First-principles data

| Formula | Symmetry | System | Method | Remark | Result |
|---|---|---|---|---|---|
| diffusion of the Al self-interstitial along the coincidence interface of Al-terminated θ-CuAl2(001) with O-terminated α-quartz SiO2(0001) | - | matched at 3:5 surface cells, rotated by 15°, SiO2 strained by 3.5% and -0.4% | DFT (r2SCAN) | this method missed its lab check; an idealized interface; may depend on the cell's width | energy barrier to migration along [010] 0.98 eV; energy barrier to migration along [-100] 0.98 eV |
| lanthanum-doped wurtzite GaN (4.17% of cation sites) | - | zero pressure, one Ga46La2N48 SQS | hybrid DFT (HSE06) | not checked against measurements | cell length a 3.218 Å; lattice parameter c 5.222 Å |
| amorphous InGaZnO4 of low density (5.24 g/cm³) | - | Ga atom (bonded to 4 O; 3.79 Å from the defect) at interstitial H (charge -1; as a hydroxyl; nearest metals Zn at 2.5 Å, In at 2.7 Å, In at 2.7 Å, Zn at 3.1 Å and In at 3.3 Å) | DFT (r2SCAN) | such values missed their lab check; a learned potential made the glass; it may ionize in a larger cell; metals trap two of the electrons, and in HSE06 such forms are almost never as stable as charge +1; includes a lasting rearrangement of the glass | quadrupole interaction constant C_Q of the ⁷¹Ga nucleus 20.2 MHz; quadrupole asymmetry parameter η 0.72 |
| elementary step SiH2OC(CH3)(CHC(CH3)(O))* → SiHOC(CH3)(CHC(CH3)(O))* + H* over the Ru(0001) slab | - | - | harmonic transition-state theory on RPBE//rev-vdW-DF2 | - | 200 °C forward rate constant, log10(k/s⁻¹) 13.0; 300 °C forward rate constant, log10(k/s⁻¹) 13.1; 400 °C forward rate constant, log10(k/s⁻¹) 13.1; base-10 logarithm of the per-site reverse rate constant in s⁻¹ at 300 °C and unit coverages 11.9 |
| pristine NiSi(010) in the Pnma setting with b as the smallest lattice parameter | - | surface Si atom (bonded to 4 Ni and Si, and to F of the adsorbate; 0.2 Å above the adsorbate-free surface's top heavy atom) beside reacted SiF2 (split into FSi (on Ni and Si) and F (on Si)), coverage = 0.89/nm2 | r²SCAN+rVV10 | the thin slab distorts; the surface is metastable, as it has a lower form; other products may be lower | Si-Ni bond length (min) 2.23 Å; largest bond length d(Si–Ni) 2.47 Å; silicon–silicon bond length 2.52 Å; distance from surface Si to the bonded F atom of the adsorbate 1.61 Å |
| gaseous ZrCl(OH) | - | name: chloro(hydroxo)zirconium | r²SCAN-D4//ωB97X-D3(BJ) | the singlet is spin-contaminated, so the true gap may differ much; a ground state's spin is unsure | S–T gap E_singlet − E_triplet (without ZPVE) 0.13 eV |
| ZnI2* → ZnI* + I* on Mo(110) | - | - | r²SCAN+rVV10//rev-vdW-DF2 | this method puts whole depositions too far uphill; a bond is so stretched that an adsorbate may be little more than its pieces | ΔrE for separately adsorbed species -0.41 eV |
| gas-phase metathesis [Pt(acac)2] + Zn(C2H5)2 → [Pt(C2H5)(acac)] + Zn(C2H5)(acac) | - | acac: acetylacetonate | r²SCAN-D4//ωB97X-D3(BJ) | not checked against measurements; a species has a lower, rearranged form | molar reaction enthalpy ΔrH at T = 298 K -23.9 kJ/mol |
| amorphous mixed oxide of indium, gallium and zinc in the atomic proportions 3:1:2 | - | O atom (bonded to 1 In, 1 Ga and 2 Zn; 3.25 Å from the defect) at interstitial H (charge +1; as a hydroxyl; nearest metals Zn at 2.3 Å, Zn at 2.3 Å, In at 2.6 Å, In at 2.9 Å and In at 3.0 Å) | DFT (r2SCAN) | such values missed their lab check; a learned potential made the glass | ¹⁷O quadrupole coupling C_Q (eQV_zz/h) -2.84 MHz; quadrupole asymmetry parameter η 0.60 |
| CoCl2 (10-14) surface | - | reaction Co(NMe3)* + NMe3(g) → Co(NMe3)2* at a top Co atom (originally bonded to 5 Cl), 1.49 nm² supercell | ωB97M-V//r²SCAN+rVV10 | not checked against measurements | reaction energy of the ligand's uptake -0.30 eV |
| MoO2Cl2 adsorption on OH- and H-covered Si(100)-2×1, one OH and one H per dimer, all OH on the same side of the row | - | molecularly adsorbed at 0.85 per nm² | r²SCAN+rVV10 | at best metastable, as a reacted form is lower in r2SCAN+rVV10 | substrate deformation energy E_def,sub 0.14 eV; energy cost of distorting the adsorbate from its free geometry to its adsorbed geometry 0.58 eV; adsorbate-slab interaction energy, excluding deformation energies -1.67 eV; dispersion component of the adsorption energy from the nonlocal correlation functional -0.37 eV; zero-point vibrational energy difference upon adsorption 0.02 eV; highest harmonic vibrational frequency of the adsorbate 981 cm-1 |
| amorphous mixed oxide of indium, gallium and zinc in the atomic proportions 4:1:1 | - | Ga atom (bonded to 5 O; 3.59 Å from the defect) at an O vacancy holding one H (charge -1; as H on metal; the missing O was bonded to 2 In, 1 Ga and 1 Zn; nearest metals Zn at 1.8 Å, In at 1.8 Å, Zn at 2.5 Å, In at 2.7 Å and In at 3.5 Å) | DFT (r2SCAN) | not checked against measurements; a learned potential made the glass; it may ionize in a larger cell; metals trap two of the electrons, and in HSE06 such forms are almost never as stable as charge +1; without the cell's charged background, about 0.2 eV higher per unit of positive charge; with the core hole its sign may differ | initial-state Ga 1s core-level binding energy shift relative to the Ga average in the defect-free film 0.01 eV; Ga 1s BE shift (initial state only, same atom, defective minus pristine) 0.06 eV |
| aqueous conversion of [In(C2H7O7P2)(H2O)4]²⁺ (octahedral, singlet, ligand bound by 2 phosphoryl O, protonated at alcohol O and phosphoryl O ×3) to [In(C2H7O7P2)(H2O)5]²⁺ (octahedral, singlet, ligand bound by 1 phosphoryl O, protonated at alcohol O and phosphoryl O ×3) | - | balanced by liquid water; ligand, in any protonation state: 1-hydroxyethane-1,1-diphosphonate | r²SCAN-D4/SMD//B3LYP-D4 with no outer waters | not checked against measurements | standard free energy change ΔG° at 25 °C 3.1 kJ/mol |
| m-ZrO2(-111) hydroxylated with 4.5 bridging OH nm⁻² | - | HfCl4 adsorbed on a full inhibitor layer of acetylacetone (enol) (bound by Hacac + OH* → C5H7O2* + H2O; 3.0 per nm²), surface cell area 1.33 nm² | r²SCAN+rVV10 | not checked against measurements; the adsorbed precursor has a lower state, perhaps behind a barrier | molecular adsorption energy, E(surface + molecule) − E(surface) − E(molecule) -0.37 eV |
| Hf0.5Zr0.5O2/SiO2/Si(001) | - | Zr atom (bonded to 7 O at 2.03 to 2.36 Å; 3.0 Å into the amorphous Hf0.5Zr0.5O2 from the SiO2/Hf0.5Zr0.5O2 interface nearest the channel's lower face) in a stack | r²SCAN ΔSCF on HSE06 geometries | atoms' shifts narrowly missed their lab check; one small model of the interface; a final state kept from drawing electrons into an empty level | Zr 3d chemical shift from the average binding energy in the bulk-like region of the amorphous Hf0.5Zr0.5O2 0.27 eV |
| gaseous MoCpMe(CO)3⁻ | - | doublet, rearranged, anion of: tricarbonyl(cyclopentadienyl)(methyl)molybdenum | ωB97X-D3(BJ) | - | ZPE correction 3.986 eV |
| wurtzite AlN with Zn on 16.7% of the cation sites and V on 8.33% of the cation sites | - | stress-free, one quasi-random Al36Zn8V4N48 cell, uniform polarization reversal through the layered hexagonal structure | r²SCAN+rVV10 | not checked against measurements; a structure wasn't relaxed in its final electronic state; a structure has almost no gap, so the k-mesh may be too coarse | ferroelectric switching barrier 222.4 meV per formula unit; total energy change on polarization reversal with the dopant configuration frozen 4.3 meV per formula unit |
| amorphous Al2O3 with 7.2 OH per nm² | - | Si atom (in Cl2Si; bonded to 2 Cl, and to O and Al of the surface) of reacted SiCl2 (turned into Cl2HOSi (with OH from the slab, on Al)), coverage 0.90 per nm² | r²SCAN ΔSCF on r²SCAN+rVV10 geometries | its lab check passed, but had no case like this; one small patch, and a learned potential made the glass; the surface is metastable, as it has a lower form; other products may be lower | EB(Si 2p3/2) (adsorbate-free surface E_vac = 0, calibrated to one experimental line) 106.65 eV |
| low-cristobalite SiO2 (101) facet terminated by single silanols at 4.9/nm² | - | N atom (in C3H10NOSi; bonded to 2 C and Si; accepting an H bond from O) of the adsorbed product of the step O-SiMe2(NMe2)* + H2O → O-SiMe(NMe2)(OH)* + CH4 (earlier: SiMe2(NMe2)2 binds at O-H and loses NMe2 as HNMe2), coverage = 0.61/nm2 | HSE06 ΔSCF on r²SCAN+rVV10 geometries | its lab check passed, but had no case like this; the product may have lower forms | EB(N 1s) (adsorbate-free surface E_vac = 0, calibrated to one experimental line) 404.30 eV |
| adsorbate-free Cu(111) | - | Si atom (in Cl5Si2; bonded to 2 Cl and Si, and to 3 Cu of the surface) of reacted Si2Cl6 (split into Cl5Si2 (on Cu) and Cl (on Cu)), coverage = 1.14/nm2 | PBEsol ΔSCF on r²SCAN+rVV10 geometries | its lab check passed, but had no case like this; other products may be lower | EB(Si 2p3/2) (EF = 0, calibrated to one experimental line) 100.98 eV |
| the gas-phase ion-pair formation e⁻ + PO2(OH) → PO(OH)⁺ + O⁻ + e⁻ | - | - | B2GP-PLYP-D3(BJ)//ωB97X-D3(BJ) | not checked against measurements | 0 K thermochemical threshold energy 14.44 eV |
| amorphous In-Ga oxide (In:Ga = 1:1) | - | O atom (bonded to 2 In and 1 Ga; 3.80 Å from the defect) at interstitial H (charge -1; as H on metal; nearest metals Ga at 1.6 Å, Ga at 2.0 Å, Ga at 2.8 Å, In at 3.2 Å and In at 3.2 Å) | DFT (r2SCAN) | such values missed their lab check; a learned potential made the glass; usually not the lowest form at this charge | ¹⁷O quadrupole coupling C_Q (eQV_zz/h) 4.99 MHz; quadrupole asymmetry parameter η 0.47 |
| AgPb3Zr5 | No. 193 | r²SCAN geometry | r²SCAN+SOC | - | average Fermi velocity 2.69 ×10⁵ m/s |
| the aqueous equilibrium [Al(H2O)6]³⁺ + CH4N2O ⇌ [Al(CH4N2O)(H2O)5]³⁺ + H2O | - | ligand, in any protonation state: urea | LC-ωPBE-D3(BJ)/SMD//B3LYP-D4 with no outer waters | the same calculation in ωB97M-V/SMD missed its lab check; the method's mean absolute error on like measurements is 8.8 log units | log10 of the stability constant at 25 °C 3.1 |
| bare W(110) | - | reaction HfCp(NMe2)3 → C11H22HfN3* + H* (by C-H scission; HfCp(NMe2)3 = (cyclopentadienyl)tris(dimethylamido)hafnium) at a full inhibitor layer of CF3COOH (bound by CF3COOH → C2OF3* + O* + ½ H2; 3.4 per nm²), 1.48 nm² cell | optB88-vdW//r²SCAN+rVV10 | not checked against measurements; a product has no bond to the surface, and might desorb | reaction energy with the products still adsorbed, referenced to the separated reactants -2.11 eV |
| Ru(cyclo[CH2CHCHCHCHCH]) adsorbed on Ru/Si-terminated CsCl-type RuSi(110) | - | - | rev-vdW-DF2 | - | smallest bond length between Ru of the adsorbate and Si of the surface 2.31 Å; minimum Ru(ads)-Ru(surf) bond distance 2.76 Å; longest Ru-C bond length in the adsorbate 2.22 Å; maximum C-C bond length within the adsorbate 1.51 Å |
| gas-phase dissociation ZnMe(vinyl)⁺ → ZnMe⁺ + C2H3 | - | - | ωB97M-V//ωB97X-D3(BJ) | not checked against measurements | 0 K dissociation energy 1.80 eV |
| gas-phase reaction [BH2(SMe)]2 → 2 BH2(SMe) | - | - | PBE0-D3(BJ) | not checked against measurements | enthalpy change of dissociation at 298 K 103.5 kJ/mol; reaction entropy change at 298 K, 1 bar 192 J/(mol K) |
| amorphous mixed oxide of indium, gallium and zinc in the atomic proportions 4:2:3 | - | Zn atom (bonded to 4 O at 1.86 to 2.05 Å), non-defective cell, melt-quench realization 4 | LAK on r²SCAN geometries | such values missed their lab check; a learned potential made the glass | ⁶⁷Zn quadrupole coupling C_Q (eQV_zz/h) -24.1 MHz |
| diplatinum silicide | No. 139 | no deviation from stoichiometry | r²SCAN + transition-state theory with r²SCAN vibrations | this method missed its lab check on diffusion in compounds; a lower path may exist | in-plane (basal) diffusion activation energy Q at 300 °C for net transport of entire formula units (not tracer diffusion) 3.33 eV; log10 of the mass-transport (not tracer) diffusion coefficient of whole formula units in cm²/s at 100 °C in the basal plane -46.6; log10 of the mass-transport (not tracer) diffusion coefficient of whole formula units in cm²/s at 300 °C in the basal plane -30.9; log10 of the mass-transport (not tracer) diffusion coefficient of whole formula units in cm²/s at 400 °C in the basal plane -26.6; D0 for net transport of whole formula units (not tracer), ⟂ c 0.02 cm²/s; diffusional activation volume, net transport of stoichiometric formula units rather than tracer, in-plane (basal) 0.97 atomic volumes |
| hydroxylated monoclinic HfO2(-111) with 2.3 terminal and 2.3 bridging OH/nm² | - | reaction OH* + MeSO3H → O3SMe* + H2O (surface group's replacement), 1.31 nm² supercell | rev-vdW-DF2//r²SCAN+rVV10 | not checked against measurements; a more strongly bound state lies off this path | E_ads before reaction (negative = bound) -0.79 eV |
| β-Si3N4(0001) with surface group densities of 6.0 nm⁻² (OH) and 6.0 nm⁻² (NH) | - | reaction O-H* + HfCpCl3 → O-Hf(C5H5)Cl2* + HCl (HfCpCl3 = trichloro(cyclopentadienyl)hafnium), 10 Pa gas pressure, 1.50 nm² cell | transition-state theory on HSE06-D3(BJ)//r²SCAN+rVV10 | r2SCAN+rVV10 missed its lab check on sticking probabilities; the slab has a lower form | base-10 logarithm of the reverse rate coefficient in s⁻¹ at 250 °C 12.0; log10 of the reaction probability per impingement at T = 250 °C -3.9 |